Computed values

Calculations on Ti2C (dititanium carbide) in P-3m1 with PBEsol yield a volume of 13 Å^3/atom.
With PET-OMat-S (machine-learned potential), we obtain for Cu2ZnO4 in Fd-3m a volume of 11 Å^3/atom.
Calculations on SnBeLi2Se4 in I-4 (at a pressure of 0.5 GPa) with PBEsol yield a volume of 22 Å^3/atom.
With PBEsol, we obtain for ZnHg3Cd2Se6 in Cm (at a pressure of 4 GPa) a volume of 26 Å^3/atom.
With PET-OMat-S (machine-learned potential), we obtain for ordered In0.4Ga0.4Al0.2Sb in C2221 (biaxial ε∥ = +0.5%, (001) plane) a volume of 33 Å^3/atom.
Calculations on NiCo6Pt in P-6m2 with r²SCAN+rVV10 yield a volume of 11 Å^3/atom.
With HSE06, we obtain for Ru5ZrSi4 in P4/mmm a volume of 13 Å^3/atom.
With r2SCAN, we obtain for Co3Cu5 in P4/mmm a volume of 11 Å^3/atom.